Calculated properties

When Be2MgZn2O5 (space group Cm) (-3% biaxial strain in the (001) plane) is calculated with DFT (PBEsol), the theoretical band-gap energy is 2.24 eV.
When Cu3PTe4 (space group I-42m) (+2% biaxial strain in the (100) plane, other dimensions held) is calculated with WC, the theoretical band-gap energy is 0.00 eV.
We ran SCAN on rhombohedral BaTiO3 (space group R3m) ((10-10) biaxial strain, ε = +0.8%) and found that its theoretical band-gap energy is 2.93 eV. Experiment gives unstrained BaTiO3 (perovskite, P4mm) a band gap of 3.3 eV (approximate).
We ran r²SCAN+D3(BJ) on SnSb2Te4 (space group I-4m2) (-1% [001] uniaxial strain) and found that its theoretical band-gap energy is 0.00 eV.
We ran DFT (r2SCAN) on HfTiWN3 (space group P3m1) and found that its theoretical band-gap energy is 0.00 eV.
When ordered Al0.5In1.5SbN (space group Cmm2) (P = 3 GPa) is calculated with hybrid DFT (HSE06), the theoretical band-gap energy is 0.00 eV.
When Sr2AlTaO6 (space group P4/mmm) is calculated with HSE06@PBE, the theoretical band-gap energy is 2.98 eV.
We ran revPBE on ordered Sc0.75In0.25N (space group Cmmm) (+2% [001] uniaxial strain) and found that its theoretical band-gap energy is 0.77 eV.